## amorphous In-Zn mixed oxide with a molar In-to-Zn ratio of 2:1, O atom (bonded to 3 In and 1 Zn; 2.94 Å from the defect) at an O vacancy (charge +2; the missing O was bonded to 3 In; nearest metals In at 2.1 Å, In at 2.5 Å, In at 2.8 Å, Zn at 3.0 Å and Zn at 3.3 Å)
LAK on r2SCAN geometries results
remark: such values missed their lab check; a learned potential made the glass; includes a lasting rearrangement of the glass
¹⁷O quadrupole coupling constant (C_Q): -1.20 MHz

## BeO (space group P63mc), wurtzite structure, in shear on (0001) along [1-100], other stresses relaxed
DFT (r2SCAN) results
strain perpendicular to the slip plane at a shear strain of 21%: 1.4 %
strain perpendicular to the slip plane at a shear strain of 24.5%: 1.8 %
strain perpendicular to the slip plane at a shear strain of 28%: 2.1 %
strain perpendicular to the slip plane at a shear strain of 31.5%: 2.6 %

## Mo (bcc) sigma-5 (310)[001] symmetric tilt boundary containing La, A = 0.78 nm² per solute
RPBE results
remark: the same calculation in r2SCAN missed its lab check
E_seg at the most favorable segregation site, relative to a substitutional site in bulk Mo (negative if bound): -1.63 eV

## BiSbTe3 (space group P2/m), Pd on Sb's site, an ordered alloy
r2SCAN+rVV10 results
remark: the spin is unsure
N_unpaired (q = 0): 1
N_unpaired (q = -1): 0.0
N_unpaired (q = -3): 0.0
on-site magnetic moment of Pd in the 0 charge state, integrated over the PAW sphere: 0.25 μ_B

## monoclinic HfO₂, In replacing Hf next to a H interstitial, spin-1/2 center with charge +1 and roughly C1 symmetry
DD-PBE0 on HSE06 geometries results
net spin magnetization summed over all H sites: 0.00 electrons
net spin magnetization summed over all Hf sites: -0.03 electrons
net spin magnetization summed over all In sites: 0.00 electrons
net spin magnetization summed over all O sites: 1.03 electrons

## amorphous In-Ga-Zn-O (In:Ga:Zn = 2:3:1), O atom (bonded to 3 Ga; 2.78 Å from the defect) at an O vacancy (charge 0; the missing O was bonded to 1 In and 2 Ga; nearest metals In at 1.3 Å, Ga at 1.8 Å, Ga at 2.4 Å, In at 3.3 Å and Zn at 3.5 Å)
DFT (r2SCAN) results
remark: such values missed their lab check; a learned potential made the glass
¹⁷O quadrupole coupling constant (C_Q): 5.36 MHz
η (EFG): 0.10

## monoclinic ZrO₂ (space group P2₁/c, monoclinic), C replacing O next to Ca replacing Zr, charge -1, spin 1/2, on the O site with 3 Zr at a mean 2.09 Å, about C1 symmetry, nucleus: Zr with 6 O at 2.05 to 2.31 Å and 1 C at 2.25 Å, 2.25 Å from the atom with the most spin
DD-PBE0 on HSE06 geometries results
remark: the isotropic part is numerically unsure by about 3 MHz; the isotropic part lacks core polarization
a_iso(⁹¹Zr): 10.8 MHz

## gas-phase silylation Rh(hfac)(CO)2 + SiHCl3 → Rh(SiCl3)(CO)2 + Hhfac, Hhfac: hexafluoroacetylacetone (enol), hfac: hexafluoroacetylacetonate
PBE0-D3(BJ)//ωB97X-D3(BJ) results
remark: not checked against measurements
H(TS) − ΣH(isolated starting reactants) at 298 K for step 2 of 2 on the singlet path: 84.7 kJ mol⁻¹